Calculated properties

## capacitor stack at 0 V (film: wurtzite AlN (0001), both electrodes: Ru (0001)), 8 cation planes thick, hcp Ru strained to fit the film, abrupt single-domain model, with 1/3 H added for each outermost cation at its top interface
LDA on r2SCAN+rVV10 geometries results
remark: not checked against measurements; sensitive to the k-mesh; such voltages were far off in lab checks, mostly with the wrong sign
built-in voltage (ΦBn,top − ΦBn,bottom)/q at D = 0: -0.01 V

## a shorted capacitor of polar (Pca21) Hf0.5Zr0.5O2 (001) between Mo(110) electrodes, 8 cation planes thick, ordered alloy, bcc Mo strained to fit the film, abrupt single-domain model, polarization counted from cubic fluorite, with Al in place of the metal of the electrode's first plane at its top interface
LDA on r2SCAN+rVV10 geometries results
remark: not checked against measurements; an electrode reconstructed; such voltages were far off in lab checks, mostly with the wrong sign
built-in voltage (ΦBn,top − ΦBn,bottom)/q at D = 0: -0.53 V

## shorted metal-ferroelectric-metal structure of Pca2_1 Hf0.5Zr0.5O2(001) with Ta-terminated TaN(111) as top and bottom electrodes, 8 cation planes thick, ordered alloy, rock-salt TaN strained to fit the film, abrupt single-domain model, polarization counted from cubic fluorite, with 1/2 O removed for each outermost cation at its top interface
PBEsol on r2SCAN+rVV10 geometries results
remark: not checked against measurements; an electrode reconstructed; such voltages were far off in lab checks, mostly with the wrong sign
built-in voltage (ΦBn,top − ΦBn,bottom)/q at D = 0: -0.41 V

## polar orthorhombic Hf0.5Zr0.5O2(111) thin film (space group Pca2_1) with rhodium (111) top and bottom electrodes shorted together, 6 cation planes thick, ordered alloy, fcc Rh strained to fit the film, abrupt single-domain model, polarization counted from cubic fluorite, with 1/2 O removed and 1/2 F added for each outermost cation at its top interface
LDA on r2SCAN+rVV10 geometries results
remark: not checked against measurements; such voltages were far off in lab checks, mostly with the wrong sign
built-in voltage (ΦBn,top − ΦBn,bottom)/q at D = 0: -0.20 V

## short-circuited RuAl(110)/Hf0.5Zr0.5O2(001)/RuAl(110) capacitor with a ferroelectric Pca2_1 film, 8 cation planes thick, ordered alloy, CsCl-type RuAl strained to fit the film, abrupt single-domain model, polarization counted from cubic fluorite, with 1/2 H added for each outermost cation at its top interface
RPBE on r2SCAN+rVV10 geometries results
remark: not checked against measurements; such voltages were far off in lab checks, mostly with the wrong sign
built-in voltage (ΦBn,top − ΦBn,bottom)/q at D = 0: 0.03 V

## shorted metal-ferroelectric-metal structure of Pca2_1 HfO2(111) with Ru(0001) as top and bottom electrodes, 6 cation planes thick, hcp Ru strained to fit the film, abrupt single-domain model, polarization counted from cubic fluorite, with 1/2 O added and 1/2 H added for each outermost cation at its top interface
r2SCAN+rVV10 results
remark: not checked against measurements; such voltages were far off in lab checks, mostly with the wrong sign
built-in voltage (ΦBn,top − ΦBn,bottom)/q at D = 0: 0.22 V

## shorted metal-ferroelectric-metal structure of Pca2_1 Hf0.5Zr0.5O2(111) with Ru(0001) as top and bottom electrodes, 6 cation planes thick, ordered alloy, hcp Ru strained to fit the film, abrupt single-domain model, polarization counted from cubic fluorite, with Nb in place of the metal of the electrode's first plane at its top interface
RPBE on r2SCAN+rVV10 geometries results
remark: not checked against measurements; such voltages were far off in lab checks, mostly with the wrong sign
built-in voltage (ΦBn,top − ΦBn,bottom)/q at D = 0: -0.66 V

## shorted metal-ferroelectric-metal structure of Pca2_1 Hf0.5Zr0.5O2(001) with Ti-terminated TiN(111) as top and bottom electrodes, 8 cation planes thick, ordered alloy, rock-salt TiN strained to fit the film, abrupt single-domain model, polarization counted from cubic fluorite, with 1/2 O removed for each outermost cation at its top interface
TASK on r2SCAN+rVV10 geometries results
remark: not checked against measurements; such voltages were far off in lab checks, mostly with the wrong sign
built-in voltage (ΦBn,top − ΦBn,bottom)/q at D = 0: 0.14 V